Calculated properties

[HSE06] Ge, complex formed by F at an interstitial site and O at an interstitial site, at the measured lattice, charge +1, Cs symmetry: average O–Ge bond length (2 bonds of the defect O, 64-site supercell, single k-point) = 1.782 Å, shortest F–Ge bond length at the defect (64-site supercell, single k-point) = 1.876 Å